RPBE gives Laᵢ in cubic Al₂La (space group Fd3̄m) (remark: not checked against measurements; its lowest form is La on Al's site plus Al interstitial) an effective formation energy at 300 °C and exact stoichiometry of 3.78 eV and an E_bind (La on Al's site and Al interstitial, positive means attraction) of 0.81 eV. DFT-PBEsol predicts that V_Si in orthorhombic hafnium disilicide (HfSi₂) (space group Cmcm) (remark: the same calculation in r2SCAN missed its lab check on diffusion in compounds) has an effective formation energy at 300 °C and exact stoichiometry of 0.83 eV.